Al3Cu2Co in #123 | r²SCAN | volume: 12.4 Å3/atom
RuTlBrCl6 in #1 | r2SCAN+rVV10 shifted to the HSE06 gap | calculated E_onset − Eg: 0.06 eV | E_onset (direct absorption, α = 10/μm): 1.71 eV | linear absorption coefficient (direct transitions, 589 nm): 0.80 per μm | photovoltaic efficiency limit of a 0.5 μm film from direct optical transitions: 26.7 %